| Compound | Space group | Case | Method | Remark | Result | experiment |
|---|---|---|---|---|---|---|
| CoIrRu | P3m1, No. 156 | at 6 GPa | PBEsol | - | average volume per atom 12.5 A^3/atom | - |
| InPt₆Zn | P4/mmm, No. 123 | - | PBE | - | D(E) averaged from about 0.2 eV below to about 0.2 eV above E_F 0.854 states/eV per atom | - |
| HfSi₄TaZr₂ | Pmm2, No. 25 | - | PBE | doubtful: it includes the strain energy of another functional's geometry | formation energy -0.44 eV atom⁻¹ | - |
| N₃Sc₂Y | I4/mmm, No. 139 | - | PET-MAD-S 1.6 (machine-learned potential) | - | formation energy -2.08 eV atom⁻¹ | - |
| SeTeW | P-6m2, No. 187 | -0.75% biaxial strain in the (0001) plane | r²SCANh | - | theoretical band gap 1.25 eV | - |
| Cu2MnGaSe4 | I-4 | +0.5% uniaxial strain along [001] | PBEsol | - | average volume per atom 21.3 A^3/atom | - |
| ordered Cd₀.₂Zn₀.₈Se | I-4m2, No. 119 | +1.5% shear strain between [110] and [001] | PBEsol | - | direction-averaged hole mass m_h (harmonic mean) 0.210 m_0 | - |
| AuAg3 | Cmmm | +3% uniaxial strain along [001] | PBE | - | D(E) averaged from about 0.2 eV below to about 0.2 eV above E_F 0.280 states/eV per atom; applied uniaxial stress (σ > 0 for tension) 1.807 GPa | - |
| GePd₃SnZn₃ | Pm, No. 6 | - | PBE | - | D(E) averaged from about 0.2 eV below to about 0.2 eV above E_F 0.285 states/eV per atom | - |
| Ge₂Sc₂Se₅ | P-3m1, No. 164 | - | GLLB-SC | - | theoretical band gap 1.42 eV | - |
| spinel cadmium indate | Fd-3m, No. 227 | on the lattice of ZnIn2O4 | PET-MAD-S 1.6 (machine-learned potential) | - | Hill shear modulus 28.34 GPa; VRH-averaged elastic modulus E 81.50 GPa; C11 232.8 GPa; C12 212.7 GPa; C44 54.84 GPa; Hill-averaged Poisson ratio 0.438 | - |
| BaTe₆Zr | Amm2, No. 38 | +3% biaxial strain in the (001) plane, other dimensions held | r2SCAN | - | theoretical band gap 0.00 eV | - |
| Mg4HfTiO8 | C2/m | - | MACE-MPA-0 (machine-learned potential) | - | Hill shear modulus 73.21 GPa; VRH-averaged elastic modulus E 189.1 GPa; Hill-averaged Poisson ratio 0.292; isotropic aggregate V_P 7.314 km s⁻¹; S-wave velocity of the polycrystalline material 3.966 km s⁻¹; Debye temperature from elastic wave velocities 583.6 K | - |
| MoN₂Ti | P-6, No. 174 | -0.5% uniaxial strain along [1-100] | rev-vdW-DF2 | - | D(E) averaged from about 0.4 eV below to about 0.4 eV above E_F 0.182 states/eV per atom | - |
| FeMnNi₆ | Cmmm, No. 65 | - | r2SCAN | - | formation energy -0.18 eV atom⁻¹ | - |
| 2H-Si₀.₅Ge₀.₅ | - | - | PET-OMat-S (machine-learned potential) | - | S-wave velocity of the polycrystalline material 3.702 km s⁻¹; Debye temperature from elastic wave velocities 434.8 K | - |
| CdGa₂Li₂Sn | R3m, No. 160 | - | r2SCAN | doubtful: it includes the strain energy of another functional's geometry | formation energy -0.21 eV atom⁻¹ | - |
| zinc blende lead selenide | - | - | rev-vdW-DF2 | - | formation energy -0.30 eV atom⁻¹ | PbSe (cubic, Fm-3m): formation enthalpy = -100 kJ/mol (298 K) |
| Y2GaIn2As | Amm2 | at 1.5 GPa | PBE | - | average volume per atom 22.9 A^3/atom | - |
| GaInO₃ | R-3, No. 148 | +1.6% biaxial strain in the (0001) plane | GLLB-SC | - | direction-averaged hole mass m_h (harmonic mean) 2.318 m_0 | - |
| ordered Ga₀.₅Al₀.₅N | P3m1, No. 156 | -2.4% biaxial strain in the (0001) plane, other dimensions held | PET-OMAD-S (machine-learned potential) | - | strain energy 19.66 meV atom⁻¹; mean in-plane stress (negative in compression) -12.66 GPa | - |
| Ta3NbO10 | Pmm2 | +3% uniaxial strain along [001] | PBE | - | direction-averaged hole mass m_h (harmonic mean) 1.942 m_0; strain energy 8.874 meV atom⁻¹; applied uniaxial stress (σ > 0 for tension) 7.166 GPa | - |
| zinc-blende SnC | F-43m | - | GW (G0W0@PBE) | - | theoretical direct gap E_g,dir 1.246 eV | - |
| MgSe | P63mc | on the lattice of MgS | HSE06@PBE | - | theoretical band gap 4.19 eV | unstrained MgSe (zinc blende, F-43m): band gap = 4.05 eV (300 K) |
| gallium niobate (GaNbO₄) | Pmc2₁, No. 26 | +0.75% shear strain between [100] and [010] | PBE | - | direction-averaged hole mass m_h (harmonic mean) 3.751 m_0 | - |
| ordered Na₀.₅Li₀.₅NbO₃ | R3, No. 146 | +3% shear strain between [0001] and [11-20] | PBE | - | strain energy 0.690 meV atom⁻¹; shearing stress (τ) 0.595 GPa | - |
| 1T-TiSe2 | P-3m1 | +0.5% biaxial strain in the (0001) plane | vdW-DF-cx | without LO-TO splitting | highest optical phonon frequency at Γ 291 cm-1 | - |
| SSeZr | - | freestanding sheet | revTPSS | - | formation energy -1.50 eV atom⁻¹ | - |
| ordered Sn₀.₇₅Si₀.₂₅O₂ | R-3, No. 148 | +1% uniaxial strain along [11-20] | PBE | - | average volume per atom 10.5 A^3/atom | - |
| calcium fluoride (CaF₂) | Pmc2₁, No. 26 | - | PBEsol | - | static k value 8.7 | CaF2 (fluorite, Fm-3m): static permittivity = 6.8 (298 K, colourless) |
| Pt₂Se₄Te₂V | P-3m1, No. 164 | -1% biaxial strain in the (0001) plane | PBE+D3(BJ) | - | net magnetization 0.16 μB/atom | - |
| B4Al4NP7 | Cm | - | PBE | - | average volume per atom 14.9 A^3/atom | - |